First-principles data

With r²SCAN on HSE06 geometries, we obtain for V_O-Ti_Zr in monoclinic zirconium oxide (charge +1, spin 1/2, on the O site with 3 Zr at a mean 2.09 Å, about C1 symmetry, nucleus: Zr with 7 O at 2.07 to 2.31 Å, 3.34 Å from the atom with the most spin) (remark: not checked against measurements) a quadrupole interaction constant eQV_zz/h for zirconium-91 of -32.0 MHz.
With DFT (PBEsol), we obtain for the band of the bend of CH bonded to two C, Ir and Pt (mixed with the C-C stretch of CH bonded to two C, Ir and Pt; C-C stretch of C bonded to three C and Pt; the highest in wavenumber of 5 such; one mode per cell) at the reacting site after the step Pt(MeCp)Me3 → C9H15Pt* + H* (Pt(MeCp)Me3 dissociates at a C-H bond of the ring's methyl) on Ir(111) with no preadsorbed species (1.0 nm² cell) (remark: such values missed their lab check in r2SCAN+rVV10; the product may have lower forms) a harmonic vibrational frequency of 1272 1/cm.
Calculations on the gas-phase reaction Mo(CO)5 + SiH(OSiH3)3 → MoH(Si(OSiH3)3)(CO)5 (second reactant: a molecular model of a hydride; surface modeled: silica) with ωB97M-V//ωB97X-D3(BJ) (remark: not checked against measurements; the bond is only partly broken in the product) yield a 298 K reaction enthalpy of -83.1 kJ mol⁻¹, a Gibbs free energy of reaction at 100 °C and 1 bar of -15.9 kJ mol⁻¹, a Gibbs free energy of reaction at 200 °C and 1 bar of 2.9 kJ mol⁻¹, a Gibbs free energy of reaction at 300 °C and 1 bar of 21.5 kJ mol⁻¹ and a Gibbs free energy of reaction at 400 °C and 1 bar of 40.1 kJ mol⁻¹.
Calculations on the recoil ejection of GeH2SiF3 from the surface of Si0.5Ge0.5(100)-(2×1), with one H on each dimer atom, then modified (added HF: 4.9 per nm²) (kick along the outward normal to the group GeH2SiF3 as a whole, which has 1 Ge-Si bond to the surface and whose Ge lies 1.66 Å below the highest atom, 1.22 nm² cell at 0 K) with PBEsol on r²SCAN geometries (remark: not checked against measurements) yield a single-point removal energy of neutral GeH2SiF3 with no geometry optimization of 2.89 eV.